{"formula": "BiSb", "sg": "Fm3̄m", "xc": "DFT-LDA", "compression modulus [GPa]": 59}
{"formula": "Cd₃Ga₂O₆", "sg": "R3m", "case": "-1.5% strain applied along the [112̄0] axis", "xc": "GGA-PBEsol", "strain energy E_s [meV atom⁻¹]": 0.342, "tension-positive uniaxial stress [GPa]": -0.528}
{"formula": "NdGa", "sg": "Cmcm", "xc": "GGA-PBE", "largest Ga–ligand distance in the first coordination shell [Å]": 2.632}
{"formula": "CdSbSnBr", "sg": "Pmmn", "case": "+1.5% uniaxial strain along [010]", "xc": "GGA-PBE", "density of states within about 0.2 eV of the Fermi energy [states/eV per atom]": 0.267}
{"formula": "Pb₅S₃Te₂", "sg": "I4/mmm", "case": "ε_biax = +0.75% in the (110) plane", "xc": "rev-vdW-DF2", "volume [A^3/atom]": 31.6}
{"formula": "WMoS4", "case": "sheet, +1% uniaxial strain along a shortest lattice vector", "xc": "GGA-PBEsol", "conduction band minimum below the vacuum level [eV]": 4.06}
{"formula": "Nb2AsP", "sg": "Cm", "case": "-2% uniaxial strain along [001]", "xc": "PET-OMat-S (machine-learned potential)", "volume [A^3/atom]": 16.9}
{"formula": "KSn₂Cl₅", "sg": "I4/mcm", "case": "under 1 GPa", "xc": "GGA-PBE", "a-axis length [Å]": 7.964, "unit-cell edge length c [Å]": 13.91, "theoretical density [g/cm³]": 3.416, "mean distance to the closest neighbouring atom [Å]": 2.768, "distance from potassium to the closest atom in its first coordination shell [Å]": 3.373, "largest K–ligand distance in the first coordination shell [Å]": 3.478}
{"formula": "LiMg₁₄Hf", "sg": "Amm2", "xc": "LAK", "computed energy band gap [eV]": 0.00}
{"formula": "MoGaAs", "sg": "I4mm", "case": "ε_biax = +1.6% in the (110) plane", "xc": "PET-OMAD-S (machine-learned potential)", "strain energy E_s [meV atom⁻¹]": 8.604, "half-trace of the in-plane stress tensor (compression negative) [GPa]": 5.568}
{"formula": "ZrWGe₄", "sg": "P2", "case": "ε_biax = +1.5% in the (001) plane", "xc": "GGA-PBE", "density of states within about 0.4 eV of the Fermi energy [states/eV per atom]": 0.373, "strain energy E_s [meV atom⁻¹]": 7.230, "half-trace of the in-plane stress tensor (compression negative) [GPa]": 4.600}
{"formula": "rock-salt NaF", "case": "ε_biax = +1% in the (001) plane", "expt.": "unstrained NaF (NaCl structure, Fm-3m): band gap 11.6 eV", "xc": "GW (G0W0 from PBE)", "computed energy band gap [eV]": 10.77}